DFT results

According to hybrid DFT (HSE06), the (110) surface plane of GaPd₄Y₅ [P4/mmm, no. 123] (film 7.4 angstroms in thickness) has a WF of 3.3 eV.

At the DFT-LDA level, the (100) surface of SnSi4C [Imm2] (7.1 Å film) shows a WF of 5.0 eV.

At the DFT (PBEsol) level, the (10-10) surface of Fe2PtNi [R-3m] (6.0 Å film) shows a WF of 4.9 eV.

According to hybrid DFT (HSE06), the (0001) surface plane of AlCuW [P3₁12, no. 151] (film 8.5 angstroms in thickness) has a WF of 4.5 eV.